Formula  Space group  System  Theory  Result
Al2 Cu4 Nb5 Rh4 Ti1  #42  -  DFT (PBEsol)  DOS within ~0.4 eV of EF 0.733 states/eV per atom; ΔH_mix relative to Ti3Rh2Cu2Al (Pmm2) and Nb3Rh2Cu2Al (Pmm2) -2.781 meV per atom
Au2Ag2Ga  C2/c  -  optB88-vdW  DOS within ~0.4 eV of EF 0.301 states/eV per atom
Ge4 Ir1  #152  Be_Ir, 1 in every 6 substituted  r2SCAN meta-GGA  DOS within ~0.4 eV of EF 0.262 states/eV per atom
In8 P3 Sb5  #99  S_P (site 1 of 3), 1 in every 6 substituted  r2SCAN+SOC  DOS within ~0.4 eV of EF 0.362 states/eV per atom